According to RPBE ΔSCF on r2SCAN+rVV10 geometries, a Ta atom (bonded to 5 Cl, and to 3 Co of the surface) of intact adsorbed TaCl5 on bare Co(0001) surface (coverage 1.19 per nm²) (remark: its lab check passed, but had no case like this; its calibration, in a metal, may not carry over; about the mean of a spin-split line; less sure for a transition metal in a compound) has a binding energy of the Ta 4f7/2 photoemission line (zero at the Fermi level, calibrated using one measured line) of 23.91 eV.

According to HSE06, a single O vacancy in the near-interface region of an amorphous SiO2/(-201)-oriented β-Ga2O3 structure (5.8 Å into the amorphous SiO2 from interface 2, at a site bonded to 2 Si) (remark: one site in one model; not converged with the cell's size; this method missed its lab check) has an effective correlation energy U_eff at charge state +1 of -1.73 eV.

At the TASK level, P on Si's site near the interface of HfO2/SiO2 on Si(001) (2.1 Å into the Si from interface 1, the upper (001) face of Si against SiO2) (remark: one site in one model; includes a wider rearrangement of the stack; the same calculation in HSE06 missed its lab check) shows an E_t − E_v (+1/0), Si of 0.43 eV.

According to r2SCAN, a freestanding 1.12 nm (101) film of Mo2N in I41/amd (18 atomic layers, both faces Mo-terminated and cut 0.94 Å above the next Mo/N layer, 300 K, current along [010]) (remark: not checked against measurements) has a width-normalised Sharvin conductance G_Sh/W of 6.27 G₀/nm, a Sharvin conductance per unit area of 0.432 ×10¹⁵ S/m², a specific ballistic conductance (G/A) divided by its bulk value of 0.468 and a relative conductivity σ/σ_bulk (constant-τ approximation, same τ for both) of 0.276.

According to harmonic transition-state theory on RPBE//rev-vdW-DF2, Ni(PF3)4* → Ni(PF3)3* + PF3* on Cl-precovered (5.2 nm⁻²) Ni/Si-terminated NiSi(111) (1.54 nm² cell) (remark: the barrier may be too high, as the path starts above the reactants' lowest state; the layer rearranges into a higher form than its reference, and a lower one may exist; the search may have missed a lower arrangement of the layer; may be too fast, as any rise to the separated fragments isn't counted) has a log10(reaction probability per collision from the gas) at 300 °C, site blocking by the layer ignored of -20.6.

At the r2SCAN level, Cl substituting for Cu at the Σ5 (310)[001] symmetric tilt grain boundary in θ-CuAl2 (1.1 solute atoms per nm²) (remark: may include another fault beside the boundary) shows a minimum Cl-Al distance of 2.33 Å, a minimum Cl-Cu distance of 2.41 Å and an extra boundary-normal displacement of the grains compared with the clean boundary (positive = expansion) of 0.09 Å.

According to HSE06 on r2SCAN geometries, a Ga atom (neighbours O at 1.89, 1.90, 1.91, 1.92 and 1.99 Å; nearest metal Ga at 2.76 Å; 4.85 Å from the defect) at an O vacancy holding one H (charge 0; as H on metal; the missing O was bonded to 3 Ga; nearest metals Ga at 2.0 Å, Ga at 2.1 Å, Ga at 2.1 Å, Ga at 3.0 Å and Ga at 3.2 Å) in amorphous Ga2O3 (remark: not checked against measurements; a learned potential made the glass; this method's Ga and In couplings were 30 to 70% too small in two measured radicals; the isotropic part lacks core polarization; this form is never the stable one in HSE06) has a ⁶⁹Ga isotropic hyperfine coupling constant of 42.6 MHz, a ⁶⁹Ga principal hyperfine coupling (smallest in magnitude) of 36.7 MHz, an intermediate-magnitude principal component of the gallium-69 hyperfine interaction of 36.9 MHz and a principal ⁶⁹Ga hyperfine coupling constant of largest magnitude of 54.4 MHz.

At the r2SCAN on HSE06 geometries level, the complex formed by Ga-site Cd and Ga-site Sc in GaN (charge 0, spin 1/2, about Cs symmetry, nucleus: N with 2 Ga at 1.89 Å, 1 Sc at 2.04 Å and 1 Cd at 2.14 Å, 3.49 Å from the atom with the most spin) shows a ¹⁴N quadrupole coupling constant e²qQ/h of -1.25 MHz and an atomic spin population (Voronoi partitioning) of 0.057 electrons.

According to CCSD(T) with measured sublimation enthalpies and rev-vdW-DF2's formation energy of the solid, the reaction NbH3Cp2(g) + 2 SiH3N(CH3)2(g) → NbSi2(s) + 2 CpH(g) + 2 CH3NCH2(g) + 9/2 H2(g) has a heat of reaction at 298 K (ΔH) of 1.70 eV.

According to DD-r2SCAN, the complex formed by a substitutional Au impurity and vanadium in an interstitial position in Si (in its lowest form at each charge) (remark: the spin is unsure) has a (+1/0) CTL above the VBM of 0.28 eV, a pressure dependence of the (+1/0) level above E_V, d(E_T − E_V)/dP of -5 meV/GPa and a rate of change with pressure of E_C − E_T for the (+1/0) level of -12 meV/GPa.

According to PBEsol on HSE06 geometries, Ga on Al's site next to Y on Al's site in alpha-Al2O3 in R-3c (charge -1, spin 1/2, about C1 symmetry, nucleus: O with 2 Al at 1.74 to 1.83 Å, 1 Ga at 2.04 Å and 1 Y at 2.20 Å, 2.04 Å from the atom with the most spin) (remark: this charge is never the stable one) has an isotropic hyperfine interaction with the oxygen-17 nucleus of -155 MHz, a ¹⁷O anisotropic HFCC A_aniso (A∥ = A_iso + 2A_aniso) of -18.2 MHz, an oxygen-17 quadrupole coupling constant (QCC) of 2.46 MHz and an atomic spin population (Voronoi partitioning) of 0.126 electrons.

According to r2SCAN, a substitutional Co impurity in cubic diamond (C) (net spin 1 μB at charge 0 and 2 μB at charge -1) (remark: such values missed their lab check) has a structural relaxation energy of the q = 0 state from the atomic positions of the q = -1 state of 0.21 eV, a dimensionless Huang–Rhys coupling constant S for the defect relaxing in charge state 0 from its charge -1 geometry of 4.0, a ħω_eff, charge state q = 0, along the 0/-1 configuration coordinate of 51 meV, a structural relaxation energy of the q = -1 state from the atomic positions of the q = 0 state of 0.20 eV, a dimensionless Huang–Rhys coupling constant S for the defect relaxing in charge state -1 from its charge 0 geometry of 3.9 and a ħω_eff, charge state q = -1, along the 0/-1 configuration coordinate of 51 meV.

According to transition-state theory on rev-vdW-DF2//r2SCAN+rVV10, the etch step *TaO + *F → TaOF(g) (the Ta is an adatom, and takes F from the terrace) on Ta(110) with 0.8 F/nm² on the terrace (1.23 nm² cell) (remark: not checked against measurements; a higher saddle may lie on the way; its electronic state is in doubt; the products lie above the transition state) has a log10(k/s⁻¹) for barrier crossing at 25 °C of 7.5, a log10(k/s⁻¹) for barrier crossing at 250 °C of 9.6 and a log10(k/s⁻¹) for barrier crossing at 600 °C of 10.7.

At the ωB97M-V/C-PCM//B3LYP-D4 level, low-k organosilicate cluster model Si(CH3)2O(SiH2O) (ring), Si-O bond of Si(CH3)2-O, aqueous cleavage by HF2⁻ (3 further explicit waters, etchant at 1 mol/L, associative path) (remark: this method missed its lab check; the change with temperature is unreliable) shows a log10 k (Eyring, per bond, k in s⁻¹, 80 °C, 1 M etchant) of 6.1.

According to HSE06, Zn on Sn's site in rutile SnO2 in P42/mnm (charge 0, spin 1, about C2v symmetry, nucleus: Sn with 6 O at 2.03 to 2.08 Å, 3.59 Å from the atom with the most spin, mean of 4 alike) (remark: a lower, rearranged state exists; the isotropic part lacks core polarization) has an isotropic ¹¹⁹Sn hyperfine coupling constant A_iso of 8.97 MHz and an anisotropic ¹¹⁹Sn hyperfine coupling constant b (A∥ = a + 2b) of -0.53 MHz.

At the ωB97M-V/SMD//B3LYP-D4 level, H2O2-induced Ge–N bond breaking without O–O dissociation at an oxidized germanium nitride surface in water (cluster model: GeF3-NHGe(OH)3) (3 further explicit waters, etchant at 1 mol/L, associative path) (remark: this method missed its lab check; the change with temperature is unreliable; rough, as its top isn't a saddle) shows a Gibbs energy of activation at 80 °C taken as the largest increase from the reactants or any preceding minimum on or off the reaction path of 52.3 kJ/mol and a log10 k (Eyring, per bond, k in s⁻¹, 80 °C, 1 M etchant) of 5.1.